## C15 LaRh2
OFR2 results
density of states N(E) averaged over approximately EF ± 0.4 eV: 0.742 states/eV per atom

## wurtz-stannite Cu2HgSiSe4, Pd on the Cu site (PdCu), 1 out of 8
r²SCAN results
lattice constant a: 7.990 Å
b: 6.852 Å
lattice constant c: 6.634 Å
doped-site bond distance d_avg, averaged over the 4 nearest neighbours: 2.500 Å
atomic volume change ΔΩ/Ω0: 0.759 %

## CoNi3Pt4 intermetallic (P1)
GGA-PBEsol results
magnetic moment per atom: 0.69 μB/atom

## Fe4PtPd2Ni3 (P4mm), (110) surface, 7.4 Å film
GGA-PBEsol results
γ_surf: 2.30 J m-2

## CuInSiTe4 (I-4), S on the Te site (STe), 1 out of 20
DFT-LDA results
remark: doubtful: it includes the strain energy of another functional's geometry
substitutional energy: -0.77 eV

## Y2Se3 (yttrium selenide) (Fddd), (001) surface plane, 18.1 Å slab
r²SCAN results
γ_surf: 0.53 J m-2

## CsCu4S3 (cesium copper sulfide) (P4/mmm), Co on the Cu site (CoCu), 1 out of 16
DFT-LDA results
density of states N(E) averaged over approximately EF ± 0.4 eV: 0.515 states/eV per atom
spin polarisation near the Fermi level: -8.44 %
total spin magnetic moment of the cell: 2.876 μ_B
highest spin magnetic moment among all atomic sites: 1.914 μ_B

## SrRuZnP (strontium ruthenium zinc phosphide) (P4/nmm), (101) surface plane, 11.1 Å slab
HSEsol+SOC results
work function: 3.63 eV

## Mo2O3 (molybdenum oxide) (R-3c)
SOGGA results
density of states N(E) averaged over approximately EF ± 0.2 eV: 0.155 states/eV per atom

## IrBiS (iridium bismuth sulfide) (Pca2_1)
HSE results
theoretical band gap: 1.27 eV

## NbPt6Ga intermetallic (P4/mmm)
HSE results
density of states N(E) averaged over approximately EF ± 0.4 eV: 0.235 states/eV per atom

## BaSr2Ca3 (P4/mmm)
PET-MAD-S 1.6 (machine-learned potential) results
remark: doubtful: it relaxed to a cell whose proportions differ from the given one's by over 8%
average volume per atom: 50.5 Å³ per atom

## Y4CoGa3 intermetallic (Pmm2), neutral missing Ga atom (VGa) (site 1 of 3), 32 atoms per supercell
HSE results
density of states N(E) averaged over approximately EF ± 0.4 eV: 0.670 states/eV per atom

## Rb3OI (P63/mmc), (11-20) surface, 15.4 Å film
DFT-LDA results
remark: doubtful: it includes the strain energy of another functional's geometry
γ_surf: 0.15 J m-2

## MnFe2Ni2 intermetallic (R-3m), (0001) surface plane, 8.0 Å slab
GGA-PBEsol results
γ_surf: 2.89 J m-2

## WMo2Se3Te3 (Cm), atomically thin sheet, 1 ML
rev-vdW-DF2 results
remark: doubtful
EA: 3.75 eV

## Cd4Zn3SeS6 (C2), pair in the close arrangement
optB88-vdW results
remark: doubtful: it includes the strain energy of another functional's geometry
pair interaction energy (negative = attractive): -0.014 eV

## Ru8Si9Ge3 (C2)
r²SCAN results
remark: doubtful: the cells may differ in a second way, such as a distortion that only some of them made, so their differences needn't come from the stated change
heat of formation: -0.51 eV per atom

## Cd2Zn3S2Te3 (R3m)
GGA-PBEsol results
Hill shear modulus: 20.12 GPa
isotropic Young's modulus in the Voigt–Reuss–Hill (VRH) scheme: 53.52 GPa
single-crystal elastic constant C11: 81.69 GPa
single-crystal elastic constant C12: 37.70 GPa
single-crystal elastic constant C13: 34.49 GPa
single-crystal elastic constant C33: 96.52 GPa

## Hf3Zr2Ge3 (hafnium zirconium germanide) (P6_3/mcm)
r²SCAN results
lattice constant a: 8.008 Å
lattice constant c: 5.563 Å

## InGa2AsSb2 (Cm)
GAM results
remark: doubtful: it includes the strain energy of another functional's geometry
heat of formation: -0.11 eV per atom

## Nb4CoAs (niobium cobalt arsenide) (P4/mcc)
SevenNet-l3i5 (machine-learned potential) results
bulk elastic modulus: 210 GPa

## Zr2PtGe2 (C2/m)
GGA-PBEsol results
average volume per atom: 17.8 Å³ per atom

## Ag2InBSe4 (I-4), P substituting for Se, 1 in 16
r²SCAN results
lattice constant a: 5.891 Å
lattice constant c: 10.70 Å
avg. dopant–NN distance: 1.942 Å
atomic volume change ΔΩ/Ω0: -1.174 %

## Sn2ZnO3 (Pmmn), sheet, 2 layers
HISS results
theoretical direct gap Eg,dir: 2.559 eV

## BaTiO3 (barium titanium oxide) (C2/c), (001) surface plane, 5.9 Å slab
HISS results
IP: 7.06 eV

## V6FeIr intermetallic (Pm-3)
GGA-PBEsol results
average volume per atom: 12.7 Å³ per atom

## anticotunnite Mg2Si(010) slab, 4.2 Å slab
r²SCAN results
γ_surf: 0.80 J m-2

## Mg2AuSn intermetallic (P4/mmm), Ni on the Au site (NiAu), 1 out of 8
MS1 results
remark: doubtful
density of states N(E) averaged over approximately EF ± 0.4 eV: 0.324 states/eV per atom

## NaAg3Al2B2S8 (C2)
GGA-PBEsol results
mean Ag–neighbor distance (4 nearest neighbors): 2.545 Å
mean Na–neighbor distance (4 nearest neighbors): 2.564 Å

## ZrTi4N5 (zirconium titanium nitride) (I4/m), P on the N site (PN) (next to 5 Ti and 1 Zr), 1 out of 15
DFT-LDA results
density of states N(E) averaged over approximately EF ± 0.4 eV: 0.432 states/eV per atom

## LaNi2In intermetallic (Pmma), Hg on the In site (HgIn), 1 out of 8
DFT-LDA results
remark: doubtful: it includes the strain energy of another functional's geometry
substitutional energy: 0.00 eV